When the band of the skeletal bend at CH bonded to two C (the higher in wavenumber of 2 such; one mode per cell) at the reacting site after the step Si-H* + CoCp2 → Si-C5H5* + CoH(C5H5) on H-passivated Si(100)-2×1 surface made up of H–Si–Si–H dimers (cell area 1.2 nm²) is calculated with rev-vdW-DF2 (remark: not checked against measurements; the product may have lower forms), the IR intensity per cell with the field normal to the surface is 0.2 km/mol.

When the band of the Si-O stretch of OH bonded to Hf and Si (one mode per cell) at the reacting site before the step O-HfCl3* + MeOH → O-HfCl2(OMe)* + HCl (earlier: HfCl4 binds at O-H and loses Cl as HCl) on hydroxylated (101) face of α-cristobalite SiO2 with 4.9 OH nm⁻² present as single silanols (cell area 1.6 nm²) is calculated with rev-vdW-DF2 (remark: not checked against measurements; less sure, as it couples to atoms that were held), the IR intensity per cell with the field normal to the surface is 47 km/mol.

We ran r2SCAN+rVV10 on the band of the scissor of CH2 bonded to C and Ga (2 modes per cell) at the reacting site after the step O-H* + GaEt3 → O-GaEt2* + C2H6 on hydroxylated m-HfO2(-111) surface (OH coverage: 2.3 nm⁻² terminal, 2.3 nm⁻² bridging) (cell area 1.3 nm²) (remark: not checked against measurements; the product may have lower forms) and found that its IR intensity per cell with the field normal to the surface is 2.1 km/mol.

We ran rev-vdW-DF2 on the band of the bend of OH bonded to Ga (one mode per cell) at the reacting site after the step O-SiH3* + H2O → O-SiH2(OH)* + H2 (earlier: SiH3(NiPr2) binds at O-H and loses NiPr2 as HNiPr2) on amorphous InGaZnO4 slab bearing 6.9 OH per square nanometer of surface (cell area 1.2 nm²) (remark: not checked against measurements; one small patch, and a learned potential made the glass; the product may have lower forms) and found that its IR intensity per cell with the field normal to the surface is 8.7 km/mol.

We ran r2SCAN+rVV10 on the band of the symmetric W-C stretch of C bonded to O and W (one mode per cell) at the reacting site before the step W(CO)5* → W(CO)4* + CO* (earlier: W(CO)6 dissociates at its bond to CO) on bare Ru(0001) (1.0 nm² cell) (remark: not checked against measurements) and found that its IR intensity per cell with the field normal to the surface is 5.6 km/mol.

When the band of the rock of CH3 bonded to Si (4 modes per cell) at the reacting site after the step O-H* + SiMe2(NMe2)2 → O-SiMe2(NMe2)* + HNMe2 on hydroxylated α-Al2O3(0001), with 15.3 bridging OH per nm² (1.4 nm² cell) is calculated with DFT-PBEsol (remark: not checked against measurements; the product may have lower forms; rough, from few k-points), the absolute IR intensity A per cell (E ∥ surface, both directions summed) is 930 km/mol.

We ran DFT-PBEsol on the band of the Hf-N stretch of N bonded to two C and Hf (mixed with the torsion of CH3 bonded to N; one mode per cell) at the reacting site after the step N-H* + Hf(NMe2)4 → N-Hf(NMe2)3* + HNMe2 on a-Si3N4 with 4.3 NH2 sites/nm² and 4.3 NH sites/nm² (cell area 1.2 nm²) (remark: not checked against measurements; one small patch, and a learned potential made the glass; the product may have lower forms; less sure, as it couples to atoms that were held; rough, from few k-points) and found that its absolute IR intensity A per cell (E ∥ surface, both directions summed) is 0.2 km/mol.

We ran DFT-PBEsol on the band of the N-C stretch of CH2 bonded to C and N (mixed with the rock of CH3 bonded to N; the higher in wavenumber of 2 such; one mode per cell) at the reacting site after the step Ge-H* + Hf(NEtMe)4 → Ge-Hf(NEtMe)3* + HNEtMe on H-passivated Ge(100)-2×1 surface made up of H–Ge–Ge–H dimers (cell area 1.3 nm²) (remark: not checked against measurements; the product may have lower forms; rough, from few k-points) and found that its absolute IR intensity A per cell (E ∥ surface, both directions summed) is 78 km/mol.

We ran r2SCAN+rVV10 on the band of the skeletal bend at CH bonded to two C and Ir (mixed with the rock of CH3 bonded to Pt; skeletal bend at Pt bonded to four C and three Ir; the higher in wavenumber of 2 such; one mode per cell) at the reacting site after the step Pt(MeCp)Me3 → Pt(MeCp)Me2* + Me* on adsorbate-free Ir(111) (cell area 1.0 nm²) (remark: not checked against measurements; other bonds also changed, which the equation doesn't show; the product may have lower forms) and found that its IR intensity per cell with the field normal to the surface is 2.1 km/mol.